DFT results

| Crystal | Space group | System | Method | Remark | Mean electron effective mass [electron masses] |
|---|---|---|---|---|---|
| BaAg₂HfSe₄ | I222, no. 23 | - | PBEsol | doubtful | 0.60 |
| InAl₄P₄As | Imm2, no. 44 | - | MS1 | doubtful | 0.39 |
| BaAgAsTe₃ | P2₁/m, no. 11 | - | r2SCAN | doubtful: the gap is so narrow that the bands may be inverted | 0.20 |
| KMgSbBr6 | P312 | - | OFR2 | doubtful | 1.00 |
| TiCl₂ | R3m, no. 160 | 2D sheet, 1 layer thick | r2SCAN+rVV10 | - | 1.84 |
| CoVO₄ | C2/m, no. 12 | - | r2SCAN+rVV10 | doubtful | 1.44 |
| CsK₂Cl₃ | Immm, no. 71 | - | vdW-DF-C09 | - | 0.44 |
| BSi₂P | I4̄2d, no. 122 | - | PBEsol | doubtful: the gap is so narrow that the bands may be inverted | 0.29 |
| RaAs₂O₆ | P3̄1m, no. 162 | - | PBEsol | - | 0.40 |
| K₃RbCdP₂ | R3m, no. 160 | - | PBEsol | - | 0.27 |
| Ga₂TeSe | P6₃mc, no. 186 | - | rev-vdW-DF2 | - | 0.09 |
| BaCa₂MgSi₂O₈ | P3̄, no. 147 | - | AM05 | - | 0.41 |
| Cs₃RbPd₂H₈ | P4̄, no. 81 | - | WC | - | 1.19 |
| In3GaS6 | P1 | - | r2SCAN | - | 0.24 |
| BaSrCu₂O₈ | P1, no. 1 | - | EV93 | - | 2.51 |
| BaSrSn₄O₆ | Amm2, no. 38 | - | PBEsol | - | 0.17 |